Formula, Space group, System, Method, ħω_p (Drude) [eV]
ThNiSi, P6_3/mmc, -, "r2SCAN, from the optical spectrum", 2.42
CaPd2In, Fm-3m, -, "r2SCAN, from the optical spectrum", 6.93
Sn4As3, R-3m, -, "r2SCAN+rVV10, from the optical spectrum", 5.18
ordered Na0.5Li1.5Pt, P-6m2, -, "r2SCAN+rVV10, from the optical spectrum", 5.47
CaCu4Al, Cmmm, -, "r2SCAN, from the optical spectrum", 6.87
B20 PtGa, -, -, "r2SCAN, from the optical spectrum", 3.30
Ni3GaC, Pm-3m, -, "r2SCAN, from the optical spectrum", 4.06
PtSi2, Fm-3m, -, "r2SCAN, from the optical spectrum", 5.09
δ-Pd2Al3, -, -, "r2SCAN, from the optical spectrum", 5.89
KScCl3, P6_3/mmc, -, "r2SCAN+rVV10, from the optical spectrum", 2.23
Zr2RuPt, Fm-3m, -, "r2SCAN, from the optical spectrum", 5.96
PdBi2, I4/mmm, -, "r2SCAN+rVV10, from the optical spectrum", 6.45
SrRhSn2, Cmcm, -, "r2SCAN, from the optical spectrum", 4.34
YNbP, Pnma, -, "r2SCAN, from the optical spectrum", 2.70
MgHfRh2, Fm-3m, "wavelength: 633, thickness: 10", "PBEsol, from the optical spectrum", 3.42
InHf2N3, R-3m, -, "r2SCAN+rVV10, from the optical spectrum", 2.07
K2Ag3BH4, P3, -, "r2SCAN+rVV10, from the optical spectrum", 4.73
AcTh2BiSb2, P-3m1, "wavelength: 633, thickness: 10", "r2SCAN, from the optical spectrum", 3.92
Th3Si2, P4/mbm, -, "r2SCAN, from the optical spectrum", 3.27
Zr3Al2C4, R-3m, "wavelength: 633, thickness: 10", "PBE, from the optical spectrum", 3.67
CaHgGe, P6_3/mmc, -, "r2SCAN, from the optical spectrum", 1.76
LiMg2In, P4/mmm, -, "r2SCAN, from the optical spectrum", 7.28
Ca2Hg, Pnma, -, "r2SCAN, from the optical spectrum", 2.91
BaMg5In2Te, I4/mmm, -, "r2SCAN+rVV10, from the optical spectrum", 4.71
ordered PdIn0.5Al0.5, P4/mmm, -, "r2SCAN, from the optical spectrum", 7.52
Ta2N, P-31m, -, "r2SCAN, from the optical spectrum", 4.02
ScZr2CTe, Cmcm, -, "r2SCAN, from the optical spectrum", 2.79
AuIn2, Fm-3m, -, "r2SCAN, from the optical spectrum", 7.55
SrCa3Pt, Pm-3m, -, "r2SCAN, from the optical spectrum", 3.24
Pt2B, P6_3/mmc, -, "r2SCAN, from the optical spectrum", 5.96
SrPt3P, P4/nmm, -, "r2SCAN, from the optical spectrum", 3.66
NaCaCu2Sb4, P4mm, "wavelength: 633, thickness: 10", "PBEsol, from the optical spectrum", 4.85